Relaxed structures from a DFT study of these cases:
- C on O's site with added H near the interface of amorphous Al2O3 on β-Ga2O3(-201)
- C on O's site near the interface of amorphous Al2O3 on β-Ga2O3(-201)

They can include metastable forms and reference structures, such as a clean host or a free molecule. Learned potentials proposed many of the starting structures, and made any amorphous part.

A periodic cell (Al48CGa60HO161, charge +4, net moment 1 μB), relaxed in r2SCAN:
271
Lattice="10.5862 0 0 0.3246 10.5813 0 0 0 25.3893" pbc="T T T"
Al 0.449 9.93 0.041
Ga 5.947 8.679 0.145
Ga 3.658 6.663 0.22
Ga 7.806 0.142 0.434
Ga 9.866 2.253 0.363
Ga 1.674 4.234 0.453
O 3.361 4.862 0.81
O 5.423 6.943 0.793
O 7.59 9.069 1.04
O 0.973 2.666 1.084
O 0.384 5.511 1.078
O 4.75 9.956 1.107
O 9.57 0.47 1.179
O 3.87 1.915 1.237
O 6.184 4.016 1.159
O 8.367 6.12 1.162
O 6.638 1.434 1.262
O 2.585 7.698 1.275
O 10.461 8.496 1.312
O 1.833 10.431 1.309
O 8.787 3.38 1.404
Ga 6.436 5.877 2.011
Ga 4.324 3.76 2.065
Ga 2.064 1.597 2.231
Ga 1.014 7.185 2.226
Ga 8.67 8.023 2.196
Ga 3.19 9.278 2.155
Ga 5.054 0.785 2.413
Ga 7.252 2.891 2.477
Ga 9.349 4.946 2.479
Ga 10.815 10.111 2.634
O 4.92 5.299 3.126
O 2.753 3.21 3.158
O 7.104 7.349 3.153
O 3.309 0.386 3.298
O 5.492 2.514 3.331
O 9.871 6.713 3.257
O 7.645 4.615 3.369
O 2.041 6.042 3.418
O 4.264 8.2 3.415
O 1.47 8.831 3.397
O 0.608 1.073 3.482
O 9.232 9.453 3.475
O 6.428 10.265 3.54
O 8.288 1.774 3.635
O 10.488 3.931 3.569
Ga 3.759 6.501 3.904
Ga 1.631 4.362 4.021
Ga 5.972 8.527 3.989
Ga 9.991 2.26 4.129
Ga 7.768 0.106 4.176
Ga 3.192 0.512 5.142
Ga 9.742 6.87 5.117
Ga 5.368 2.634 5.161
Ga 7.545 4.746 5.207
Ga 1.364 8.949 5.225
O 9.238 5.206 5.749
O 4.876 0.975 5.787
O 7.028 3.079 5.835
O 3.638 6.615 5.834
O 0.823 7.287 5.761
O 3.04 9.438 5.764
O 2.024 1.706 5.9
O 1.47 4.493 5.896
O 6.399 5.98 5.894
O 8.599 8.05 5.945
O 5.855 8.71 5.889
O 9.844 2.376 5.99
O 4.241 3.81 5.986
O 10.758 10.155 5.957
O 7.623 0.293 6.053
Ga 0.5 1.111 6.927
Ga 2.603 3.253 6.88
Ga 4.826 5.441 6.855
Ga 1.891 6.227 6.926
Ga 7.053 7.464 6.925
Ga 4.077 8.352 6.918
Ga 6.225 10.404 6.94
Ga 8.128 2.02 7.005
Ga 10.273 4.131 6.966
Ga 9.233 9.561 6.97
O 5.274 7.15 7.944
O 9.299 0.741 7.995
O 0.89 2.878 7.956
O 8.725 3.541 8.032
O 3.099 5.01 7.953
O 0.37 5.622 8.001
O 2.542 7.75 7.98
O 7.47 9.208 7.992
O 4.712 9.879 7.983
O 3.575 2.177 8.148
O 1.507 0.039 8.193
O 5.885 4.463 8.169
O 8.089 6.408 8.223
O 10.257 8.515 8.239
O 6.485 1.525 8.255
Ga 5.163 2.876 8.519
Ga 3.204 0.469 8.74
Ga 7.591 4.745 8.793
Ga 9.804 6.813 8.757
Ga 1.383 8.93 8.76
Ga 9.408 0.767 9.828
Ga 0.85 3.019 9.804
Ga 2.945 5.154 9.801
Ga 5.154 7.242 9.793
Ga 7.476 9.129 9.842
Ga 6.568 1.437 10.206
O 0.433 1.326 10.403
O 2.531 3.461 10.401
O 4.639 5.58 10.39
O 6.879 7.515 10.402
O 5.309 2.776 10.483
O 9.08 9.755 10.454
O 3.185 0.584 10.588
O 8.238 1.983 10.636
O 10.264 4.198 10.593
O 1.835 6.356 10.636
O 9.685 6.931 10.629
O 1.275 9.09 10.64
O 6.294 10.359 10.578
O 7.457 4.7 10.71
O 4.091 8.413 10.712
Ga 3.575 2.309 11.608
Ga 5.649 4.529 11.596
Ga 0.305 5.733 11.624
Ga 7.934 6.511 11.644
Ga 1.392 0.249 11.659
Ga 8.791 3.587 11.664
Ga 2.472 7.865 11.658
Ga 10.146 8.715 11.687
Ga 4.745 9.947 11.694
H 6.517 1.15 12.517
O 2.037 1.771 12.63
O 4.208 3.867 12.622
O 8.584 8.084 12.584
O 4.557 1.017 12.685
O 9.165 5.354 12.708
O 6.328 5.963 12.68
O 2.87 9.56 12.676
O 10.63 10.324 12.653
O 9.834 2.568 12.834
O 1.34 4.688 12.84
O 0.703 7.561 12.806
O 3.441 6.795 12.937
O 5.874 8.804 12.934
O 7.223 3.022 13.079
C 7.194 1.607 13.221
Ga 9.104 0.949 13.346
Ga 0.918 2.989 13.338
Ga 3.03 5.075 13.418
Ga 5.122 7.204 13.396
Ga 7.469 8.453 13.897
Al 4.664 1.111 14.419
Al 2.842 9.712 14.426
O 6.484 1.488 14.547
Al 9.248 5.551 14.496
Al 0.589 7.707 14.624
O 4.492 10.08 14.931
Al 7.15 3.322 14.995
O 7.953 6.741 14.981
O 1.42 0.316 15.141
O 8.825 3.969 15.136
O 0.241 6.043 15.123
O 9.174 1.038 15.245
O 0.96 2.969 15.19
O 5.782 4.463 15.241
O 2.998 5.066 15.236
O 2.186 8.273 15.197
O 5.402 7.39 15.284
O 3.727 2.301 15.363
O 7.39 9.486 15.372
O 10.024 8.85 15.475
Al 6.481 6.069 15.821
Al 2.064 1.778 15.985
Al 7.328 0.674 16.128
Al 9.961 2.858 16.115
Al 4.157 3.933 16.113
Al 10.728 10.466 16.054
Al 5.562 9.065 16.201
Al 1.469 5.215 16.431
O 7.487 2.478 16.624
Al 8.541 8.586 16.72
O 5.625 0.246 16.93
Al 2.379 8.367 17
O 0.136 1.467 17.128
O 10.626 4.224 17.192
O 7.028 5.355 17.308
O 3.993 9.096 17.286
O 2.717 4.182 17.388
O 1.562 6.823 17.365
O 6.782 8.198 17.418
O 1.107 9.567 17.441
O 8.638 10.357 17.394
O 2.663 1.113 17.56
O 5.131 3.611 17.727
O 9.346 7.275 17.721
Al 4.138 0.198 17.904
Al 6.945 3.468 18.052
Al 1.123 0.536 18.293
Al 8.275 5.968 18.36
Al 0.391 7.412 18.721
Al 3.802 4.151 18.751
Al 10.264 4.104 18.906
O 8.5 4.208 18.852
Al 7.692 0.447 18.964
O 6.697 1.922 19.127
Al 6.583 8.214 19.196
O 4.436 0.452 19.645
O 10.655 5.772 19.565
O 2.042 7.926 19.645
O 4.121 5.593 19.687
O 7.507 6.764 19.734
O 4.881 8.334 19.745
O 7.511 9.571 19.828
O 0.48 2.871 19.865
O 10.253 8.65 19.927
O 1.114 0.202 19.956
O 9.125 0.674 19.972
O 3.484 2.934 19.992
Al 3.553 7.194 20.179
Al 5.235 2.1 20.273
Al 1.955 3.083 20.847
Al 4.43 9.741 20.811
O 5.82 3.737 20.933
Al 1.232 9.136 20.908
Al 10.583 1.288 20.994
Al 9.011 9.548 21.026
Al 5.002 5.303 21.349
Al 0.301 5.806 21.332
Al 7.965 6.465 21.434
O 1.655 4.672 21.672
O 9.222 5.212 21.834
O 4.045 6.858 21.845
O 2.911 9.45 21.759
O 5.416 1.478 21.951
O 1.563 1.829 21.976
O 0.858 7.351 21.978
O 8.64 8 21.98
O 10.598 10.227 21.95
O 6.372 6.251 22.071
O 5.542 9.32 22.099
O 9.476 2.194 22.219
O 8.134 10.568 22.328
O 4.268 4.375 22.736
Al 6.144 0.076 22.775
Al 5.6 3.131 22.767
Al 8.873 3.726 22.916
Al 5.456 7.645 22.858
Al 2.644 4.766 23.186
Al 9.24 0.646 23.274
O 7.179 3.703 23.485
Al 3.091 9.418 23.576
Al 1.734 1.725 23.717
Al 0.961 7.375 23.735
Al 8.606 8.243 23.757
O 6.893 7.942 24.012
O 3.049 0.536 24.104
O 2.046 3.415 24.155
O 2.18 6.148 24.199
O 9.86 7.009 24.249
O 4.25 8.171 24.202
O 1.504 8.96 24.249
O 0.218 1.029 24.358
O 5.266 2.405 24.4
O 9.749 4.121 24.41
O 9.393 9.711 24.409
O 6.196 10.492 24.519
O 8.247 1.662 24.667
Al 4.481 0.969 25.157
Al 6.807 2.879 25.155
Al 9.571 5.627 25.311

A periodic cell (Al48CGa60HO161, charge +1), relaxed in r2SCAN:
271
Lattice="10.5862 0 0 0.3246 10.5813 0 0 0 25.3893" pbc="T T T"
Al 0.464 9.94 0.027
Ga 5.977 8.686 0.132
Ga 3.686 6.666 0.212
Ga 9.885 2.266 0.343
Ga 7.838 0.148 0.423
Ga 1.695 4.246 0.428
O 3.384 4.864 0.819
O 5.453 6.951 0.799
O 7.609 9.084 1.049
O 0.992 2.684 1.085
O 0.4 5.523 1.076
O 4.77 9.954 1.11
O 9.599 0.477 1.183
O 3.888 1.914 1.235
O 6.215 4.021 1.156
O 8.391 6.141 1.172
O 6.659 1.434 1.269
O 2.623 7.697 1.29
O 10.496 8.502 1.318
O 1.858 10.436 1.313
O 8.832 3.391 1.426
Ga 6.47 5.893 2.022
Ga 4.351 3.769 2.075
Ga 2.089 1.61 2.221
Ga 1.05 7.191 2.238
Ga 8.701 8.034 2.192
Ga 3.223 9.283 2.165
Ga 5.084 0.795 2.41
Ga 7.283 2.904 2.474
Ga 9.395 4.955 2.48
Ga 10.856 10.121 2.629
O 4.953 5.312 3.132
O 2.782 3.215 3.163
O 7.136 7.368 3.174
O 3.334 0.394 3.299
O 5.518 2.531 3.33
O 9.909 6.729 3.263
O 7.677 4.644 3.362
O 2.085 6.047 3.434
O 4.301 8.204 3.436
O 1.512 8.846 3.409
O 0.644 1.086 3.486
O 9.275 9.455 3.471
O 6.463 10.27 3.529
O 8.331 1.779 3.613
O 10.534 3.946 3.58
Ga 3.801 6.506 3.946
Ga 6.004 8.546 4.024
Ga 10.023 2.275 4.135
Ga 1.678 4.367 4.055
Ga 7.807 0.112 4.159
Ga 3.224 0.541 5.147
Ga 9.777 6.911 5.128
Ga 5.397 2.664 5.176
Ga 7.58 4.786 5.205
Ga 1.421 8.973 5.243
O 4.915 0.985 5.744
O 9.28 5.241 5.732
O 7.083 3.104 5.771
O 0.872 7.307 5.752
O 3.098 9.462 5.78
O 2.085 1.736 5.945
O 4.254 3.858 5.943
O 1.519 4.51 5.924
O 6.436 5.989 5.949
O 3.693 6.631 5.867
O 5.896 8.74 5.924
O 7.704 0.277 6.011
O 9.893 2.409 5.988
O 8.632 8.081 5.968
O 10.828 10.185 5.976
Ga 2.695 3.274 6.946
Ga 4.873 5.413 6.925
Ga 1.935 6.256 6.943
Ga 0.538 1.156 6.961
Ga 8.131 2.05 7.006
Ga 10.318 4.164 6.961
Ga 7.082 7.506 6.965
Ga 4.135 8.379 6.953
Ga 9.275 9.61 6.975
Ga 6.284 10.504 6.983
O 9.35 0.8 7.984
O 0.944 2.919 7.977
O 8.757 3.604 7.992
O 3.14 5.043 7.977
O 0.393 5.67 7.996
O 5.315 7.16 7.987
O 2.572 7.794 7.976
O 7.5 9.271 8.039
O 4.774 9.911 8.039
O 6.572 1.454 8.055
O 1.566 0.086 8.221
O 3.718 2.207 8.193
O 5.914 4.37 8.207
O 8.112 6.461 8.236
O 10.304 8.541 8.218
Ga 5.394 2.698 8.707
Ga 3.259 0.521 8.771
Ga 7.608 4.785 8.791
Ga 9.828 6.855 8.775
Ga 1.416 8.978 8.77
Ga 9.282 0.955 9.819
Ga 0.848 3.076 9.828
Ga 3.02 5.179 9.835
Ga 5.202 7.33 9.843
Ga 7.548 9.32 9.883
O 0.375 1.386 10.391
O 2.542 3.492 10.392
O 4.7 5.652 10.426
O 9.201 9.837 10.408
O 8.155 2.263 10.492
O 6.897 7.727 10.454
O 3.236 0.636 10.636
O 5.287 2.8 10.596
O 10.285 4.292 10.588
O 1.874 6.364 10.65
O 9.711 7.006 10.644
O 1.321 9.101 10.637
O 7.49 4.929 10.667
O 4.08 8.512 10.676
O 6.738 10.562 11.167
Ga 6.631 1.912 11.501
Ga 1.344 0.279 11.639
Ga 8.776 3.757 11.629
Ga 3.511 2.408 11.677
Ga 5.664 4.633 11.726
Ga 0.319 5.795 11.673
Ga 7.913 6.614 11.699
Ga 2.506 7.879 11.657
Ga 10.153 8.708 11.682
Ga 4.602 10.013 11.842
C 7.219 0.26 12.525
O 1.937 1.819 12.609
O 4.125 3.969 12.649
O 10.7 10.281 12.627
O 6.914 3.373 12.722
O 6.336 6.092 12.732
O 8.595 8.083 12.68
O 2.849 9.606 12.704
O 4.567 1.164 12.773
O 9.651 2.541 12.784
O 1.273 4.643 12.841
O 9.141 5.399 12.751
O 0.717 7.521 12.789
O 5.649 8.837 12.911
O 3.439 6.809 12.952
H 6.424 0.667 13.14
Ga 9.054 0.832 13.186
Ga 0.747 2.967 13.379
Ga 2.925 5.117 13.466
Ga 5.11 7.218 13.534
Ga 7.386 9.153 13.501
Al 6.861 3.377 14.546
Al 2.745 9.721 14.477
Al 4.58 1.206 14.569
Al 9.113 5.507 14.584
Al 0.543 7.63 14.614
O 6.261 1.726 14.923
O 8.526 3.884 15.036
O 4.4 10.133 14.963
O 1.24 0.25 15.129
O 8.955 0.886 15.053
O 10.749 5.964 15.107
O 0.674 2.913 15.202
O 5.637 4.515 15.215
O 2.135 8.225 15.186
O 2.846 5.042 15.271
O 7.969 6.672 15.303
O 7.222 9.431 15.302
O 3.463 2.318 15.384
O 5.278 7.338 15.37
O 9.941 8.728 15.389
Al 6.406 6.052 15.946
Al 1.783 1.716 16.013
Al 7.27 0.668 16.1
Al 4.021 3.899 16.124
Al 10.445 10.355 16.106
Al 9.603 2.782 16.205
Al 5.514 9.037 16.207
Al 1.333 5.167 16.459
Al 8.421 8.288 16.457
O 5.582 0.149 17.033
O 7.921 2.29 16.974
Al 2.294 8.316 17.005
O 10.61 1.374 17.073
O 10.457 4.179 17.185
O 8.678 10.217 17.233
O 1.455 6.783 17.348
O 3.904 9.055 17.284
O 2.625 4.193 17.448
O 6.913 5.229 17.405
O 6.711 8.071 17.371
O 0.976 9.467 17.43
O 2.527 1.038 17.547
O 5.065 3.503 17.666
O 9.271 7.177 17.712
Al 4.034 0.159 17.919
Al 6.953 3.386 18.079
Al 0.985 0.429 18.278
Al 8.188 5.918 18.386
Al 3.794 4.116 18.738
Al 0.287 7.403 18.699
Al 7.77 0.495 18.838
Al 10.201 4.087 18.924
O 8.448 4.219 18.978
O 6.618 1.888 19.143
Al 6.599 8.243 19.144
O 10.672 5.731 19.56
O 2.083 7.898 19.607
O 4.348 0.44 19.662
O 4.163 5.562 19.665
O 7.461 6.778 19.742
O 4.899 8.331 19.728
O 7.526 9.605 19.727
O 0.456 2.849 19.845
O 1.143 0.156 19.944
O 9.135 0.671 19.882
O 10.276 8.569 19.928
O 3.477 2.928 20.002
Al 3.583 7.17 20.129
Al 5.208 2.055 20.271
Al 1.928 3.049 20.817
Al 1.215 9.093 20.845
Al 4.395 9.712 20.8
Al 10.516 1.258 20.907
Al 9.043 9.584 20.886
O 5.81 3.709 20.955
Al 5.021 5.289 21.339
Al 0.313 5.806 21.31
Al 7.974 6.479 21.417
O 1.652 4.643 21.663
O 9.23 5.224 21.846
O 4.068 6.846 21.812
O 2.896 9.414 21.765
O 8.633 8.018 21.938
O 10.587 10.225 21.924
O 5.394 1.462 21.968
O 1.56 1.804 21.952
O 0.896 7.311 21.998
O 6.391 6.228 22.092
O 5.522 9.309 22.095
O 9.488 2.198 22.236
O 8.135 10.539 22.325
Al 6.149 0.058 22.751
Al 5.602 3.123 22.755
O 4.282 4.39 22.756
Al 5.468 7.632 22.836
Al 8.886 3.722 22.902
Al 9.253 0.639 23.22
Al 2.643 4.752 23.161
O 7.186 3.694 23.486
Al 3.093 9.398 23.557
Al 1.735 1.71 23.676
Al 0.97 7.361 23.733
Al 8.618 8.285 23.687
O 6.908 7.959 24.001
O 3.05 0.519 24.1
O 2.06 3.398 24.145
O 2.178 6.116 24.218
O 9.858 7.034 24.247
O 4.253 8.142 24.197
O 1.517 8.942 24.265
O 0.234 1.022 24.361
O 5.266 2.409 24.404
O 9.749 4.135 24.418
O 9.406 9.724 24.413
O 6.195 10.493 24.508
O 8.259 1.673 24.683
Al 4.483 0.966 25.141
Al 6.813 2.876 25.14
Al 9.58 5.651 25.303

A periodic cell (Al48CGa60HO161, charge +3), relaxed in r2SCAN:
271
Lattice="10.5862 0 0 0.3246 10.5813 0 0 0 25.3893" pbc="T T T"
Al 0.46 9.917 0.033
Ga 5.966 8.668 0.137
Ga 3.679 6.647 0.215
Ga 7.823 0.131 0.425
Ga 9.877 2.24 0.357
Ga 1.684 4.228 0.437
O 3.373 4.848 0.813
O 5.443 6.932 0.792
O 7.597 9.066 1.045
O 0.981 2.666 1.084
O 0.397 5.509 1.07
O 4.76 9.943 1.097
O 9.581 0.461 1.184
O 3.876 1.902 1.225
O 6.198 4.01 1.15
O 8.382 6.124 1.155
O 6.647 1.424 1.256
O 2.608 7.683 1.272
O 10.48 8.485 1.305
O 1.846 10.421 1.302
O 8.801 3.376 1.397
Ga 6.453 5.87 2.014
Ga 4.338 3.749 2.062
Ga 3.207 9.268 2.146
Ga 2.077 1.589 2.215
Ga 1.032 7.175 2.215
Ga 8.685 8.013 2.183
Ga 5.066 0.778 2.398
Ga 7.263 2.888 2.466
Ga 9.368 4.94 2.463
Ga 10.835 10.101 2.624
O 4.935 5.292 3.126
O 2.767 3.197 3.155
O 9.889 6.709 3.246
O 7.121 7.345 3.161
O 3.318 0.376 3.282
O 5.499 2.512 3.312
O 7.656 4.625 3.346
O 2.057 6.035 3.416
O 4.28 8.193 3.415
O 1.493 8.822 3.385
O 0.626 1.065 3.476
O 9.255 9.433 3.466
O 6.442 10.256 3.516
O 8.306 1.765 3.604
O 10.503 3.928 3.558
Ga 3.775 6.495 3.906
Ga 1.647 4.352 4.017
Ga 5.985 8.528 3.995
Ga 7.786 0.095 4.14
Ga 10.002 2.255 4.11
Ga 3.2 0.52 5.122
Ga 5.372 2.644 5.146
Ga 9.751 6.882 5.1
Ga 7.549 4.769 5.183
Ga 1.389 8.948 5.209
O 4.88 0.976 5.744
O 9.246 5.221 5.725
O 7.045 3.094 5.77
O 3.651 6.622 5.834
O 0.832 7.295 5.75
O 3.055 9.449 5.761
O 2.043 1.712 5.901
O 4.235 3.827 5.946
O 1.477 4.494 5.89
O 6.407 5.984 5.91
O 5.866 8.728 5.892
O 10.791 10.149 5.94
O 7.668 0.265 5.997
O 9.857 2.383 5.966
O 8.612 8.045 5.955
Ga 0.508 1.118 6.904
Ga 2.634 3.256 6.883
Ga 10.283 4.14 6.933
Ga 4.835 5.423 6.862
Ga 1.899 6.239 6.909
Ga 7.053 7.49 6.931
Ga 4.099 8.369 6.906
Ga 9.244 9.577 6.938
Ga 8.106 2.019 6.976
Ga 6.253 10.475 6.96
O 9.335 0.744 7.939
O 0.904 2.89 7.938
O 3.091 5.026 7.931
O 5.279 7.158 7.936
O 8.731 3.565 7.978
O 0.365 5.645 7.986
O 2.549 7.767 7.979
O 7.475 9.232 7.995
O 4.726 9.886 8.002
O 6.524 1.466 8.052
O 1.515 0.063 8.203
O 3.618 2.193 8.158
O 5.87 4.413 8.17
O 8.07 6.423 8.238
O 10.253 8.544 8.25
Ga 5.29 2.742 8.521
Ga 3.217 0.491 8.738
Ga 7.578 4.74 8.749
Ga 9.791 6.835 8.74
Ga 1.385 8.952 8.749
Ga 9.367 0.812 9.758
Ga 0.849 3.034 9.772
Ga 2.918 5.202 9.764
Ga 5.151 7.334 9.768
Ga 7.432 9.282 9.84
O 0.385 1.366 10.406
O 8.236 2.116 10.402
O 2.505 3.518 10.394
O 4.598 5.68 10.35
O 6.86 7.639 10.406
O 5.245 2.862 10.462
O 9.051 9.842 10.494
O 3.16 0.635 10.601
O 10.286 4.247 10.556
O 1.822 6.399 10.635
O 9.667 6.971 10.622
O 1.258 9.129 10.644
O 7.43 4.739 10.689
O 4.078 8.478 10.716
O 6.294 10.514 10.662
Ga 6.544 1.638 10.906
Ga 8.816 3.592 11.534
Ga 5.574 4.626 11.522
Ga 1.371 0.289 11.645
Ga 3.528 2.381 11.599
Ga 0.288 5.782 11.617
Ga 7.915 6.561 11.603
Ga 2.458 7.908 11.656
Ga 10.126 8.763 11.686
Ga 4.71 10.005 11.711
O 1.998 1.823 12.621
O 6.979 2.479 12.587
O 4.178 3.942 12.607
O 6.298 6.001 12.641
O 8.578 8.109 12.595
O 4.57 1.111 12.689
O 9.124 5.357 12.672
O 2.872 9.608 12.686
O 10.646 10.351 12.688
O 9.754 2.611 12.83
O 1.304 4.725 12.84
O 0.684 7.589 12.808
O 3.418 6.838 12.942
O 5.862 8.844 12.95
H 6.6 0.493 12.972
C 7.19 1.332 13.336
Ga 0.863 3.028 13.331
Ga 9.153 0.967 13.44
Ga 2.99 5.121 13.427
Ga 5.108 7.239 13.383
Ga 7.462 8.468 13.912
Al 4.64 1.189 14.436
Al 2.828 9.739 14.443
Al 9.177 5.536 14.459
Al 0.557 7.715 14.633
O 6.512 1.626 14.672
O 4.486 10.14 14.925
O 7.905 6.745 14.953
O 1.41 0.346 15.145
O 8.723 3.928 15.082
O 10.753 6.041 15.106
O 0.916 2.999 15.183
O 2.942 5.096 15.248
O 2.157 8.295 15.205
O 9.218 1.104 15.322
Al 7.078 3.355 15.344
O 5.728 4.497 15.273
O 5.365 7.419 15.277
O 3.684 2.345 15.385
O 7.366 9.527 15.375
O 10.002 8.876 15.486
Al 6.456 6.132 15.863
Al 2.009 1.803 16.037
Al 9.925 2.826 16.116
Al 4.094 3.97 16.136
Al 10.748 10.474 16.09
Al 7.279 0.665 16.229
Al 5.535 9.089 16.196
Al 1.399 5.218 16.432
O 7.524 2.459 16.809
Al 8.543 8.605 16.757
O 5.597 0.244 16.961
Al 2.352 8.362 17.028
O 0.2 1.5 17.14
O 10.538 4.224 17.184
O 7.075 5.317 17.271
O 1.506 6.821 17.344
O 3.977 9.093 17.274
O 2.671 4.178 17.402
O 6.766 8.168 17.393
O 1.109 9.593 17.44
O 8.624 10.355 17.423
O 2.665 1.115 17.582
O 5.119 3.632 17.741
O 9.329 7.264 17.718
Al 4.113 0.18 17.94
Al 6.915 3.441 18.233
Al 1.119 0.54 18.342
Al 8.285 5.95 18.363
Al 3.771 4.132 18.768
Al 0.371 7.4 18.759
Al 10.242 4.073 18.922
O 8.473 4.207 18.931
Al 7.742 0.471 19.048
O 6.641 1.885 19.18
Al 6.593 8.209 19.193
O 10.664 5.73 19.558
O 2.086 7.904 19.596
O 4.408 0.427 19.674
O 4.122 5.573 19.685
O 7.491 6.741 19.722
O 4.892 8.317 19.735
O 0.488 2.838 19.839
O 7.522 9.552 19.816
O 10.3 8.58 19.933
O 1.18 0.167 19.984
O 9.151 0.666 19.971
O 3.47 2.909 19.998
Al 3.568 7.176 20.177
Al 5.195 2.063 20.302
Al 4.42 9.705 20.823
Al 1.936 3.044 20.852
O 5.816 3.72 20.909
Al 1.231 9.1 20.882
Al 10.542 1.243 20.971
Al 9.081 9.541 20.966
Al 5.016 5.288 21.348
Al 0.31 5.79 21.331
Al 7.983 6.456 21.425
O 1.658 4.639 21.667
O 9.233 5.194 21.83
O 4.07 6.838 21.839
O 2.918 9.393 21.767
O 5.42 1.463 21.972
O 1.564 1.797 21.975
O 0.912 7.302 21.987
O 8.656 7.984 21.956
O 10.619 10.195 21.959
O 6.391 6.228 22.07
O 5.551 9.299 22.097
O 9.504 2.182 22.253
O 8.153 10.522 22.337
O 4.281 4.358 22.732
Al 6.168 0.049 22.767
Al 5.615 3.116 22.774
Al 8.896 3.703 22.917
Al 5.479 7.627 22.856
Al 2.652 4.74 23.177
Al 9.253 0.632 23.259
O 7.192 3.69 23.481
Al 3.1 9.39 23.575
Al 1.737 1.699 23.707
Al 0.982 7.351 23.732
Al 8.623 8.255 23.716
O 6.913 7.934 24.007
O 3.059 0.512 24.096
O 2.063 3.389 24.152
O 2.195 6.114 24.208
O 9.873 7.011 24.237
O 4.266 8.145 24.2
O 1.52 8.933 24.259
O 0.233 1.006 24.371
O 5.276 2.399 24.404
O 9.762 4.125 24.412
O 9.406 9.704 24.419
O 6.205 10.48 24.512
O 8.258 1.655 24.672
Al 4.49 0.955 25.144
Al 6.821 2.866 25.152
Al 9.582 5.635 25.298
